Calculated properties

LDA on r2SCAN+rVV10 geometries gives the Mo(110)/w-Al0.67Sc0.33N(0001)/Mo(110) capacitor in short circuit (8 cation planes thick, ordered alloy with zigzag chains of the rarer cation, bcc Mo strained to fit the film, abrupt single-domain model, with Al in place of the metal of the electrode's first plane at its top interface) (remark: not checked against measurements; an electrode reconstructed; such voltages were far off in lab checks, mostly with the wrong sign) a built-in voltage (top electron barrier minus bottom, at zero displacement field) of -0.22 V.

r2SCAN+rVV10 predicts that a short-circuited TaN(111)/Hf0.5Zr0.5O2(001)/TaN(111) capacitor with a polar Pca2_1 film and Ta-terminated electrodes (8 cation planes thick, ordered alloy, rock-salt TaN strained to fit the film, abrupt single-domain model, polarization counted from cubic fluorite, with 1 O added for each outermost cation at its top interface) (remark: not checked against measurements; an electrode reconstructed; such voltages were far off in lab checks, mostly with the wrong sign) has a built-in voltage (top electron barrier minus bottom, at zero displacement field) of -0.58 V.